Computed values

## ordered In0.75Ga0.25As0.875Sb0.125 [Cm], Ge on the In site (site 2 of 6), substituted fraction x = 1/18
DFT-HSE06 results
theoretical E_LUMO − E_HOMO: 0.000 eV

## SC16 GaAs [Pa-3], N substituting for As, 1 in 16
revTPSS results
theoretical E_LUMO − E_HOMO: 0.000 eV

## Ga2Al2N3P [Cmm2], neutral Al-on-Ga antisite, 32-atom cell
DFT (LDA) results
theoretical E_LUMO − E_HOMO: 0.194 eV

## AgIn5Te8 [P-42m], As substituting for Te (next to 3 In), 1 in 16
DFT (LDA) results
theoretical E_LUMO − E_HOMO: 0.000 eV

## TiVO3 [R32], neutral vacancy on the vanadium sublattice, periodic cell with 40 atoms
DFT-PBEsol results
remark: doubtful: the moment doesn't fit the electron count, so bands are partly filled on this k-mesh
theoretical E_LUMO − E_HOMO: 0.000 eV

## BSF [P2_1/m], Br on the S site, substituted fraction x = 1/16
HSE06+D3(BJ) results
theoretical E_LUMO − E_HOMO: 0.000 eV

## ordered In0.6Ga0.4P0.4Sb0.6 [C2], Zn on the Ga site, substituted fraction x = 1/6
optPBE-vdW results
theoretical E_LUMO − E_HOMO: 0.000 eV

## CaAl2Se4 [Cccm], neutral Al-on-Se antisite (site 2 of 2), periodic cell with 28 atoms
DSH results
theoretical E_LUMO − E_HOMO: 1.704 eV
total magnetization of the cell: 1 μ_B
largest on-site spin moment: 0.212 μ_B

## CoC14N2H18O5 [Pm], P on the O site (site 1 of 5), substituted fraction x = 1/5
DSH results
theoretical E_LUMO − E_HOMO: 2.929 eV
total magnetization of the cell: 2 μ_B
largest on-site spin moment: 0.973 μ_B

## palladium diselenide [Pa-3], Be on the Pd site, substituted fraction x = 1/8
DFT-r2SCAN results
theoretical E_LUMO − E_HOMO: 0.000 eV

## In6AlAs6Sb [R3m], neutral As vacancy (site 2 of 6), 42-atom cell
DFT-HSE06 results
theoretical E_LUMO − E_HOMO: 0.000 eV

## Ga7P2As3Sb2 [P1], Cd substituting for Ga (site 7 of 7), 1 in 14
DFT-PBEsol results
theoretical E_LUMO − E_HOMO: 0.000 eV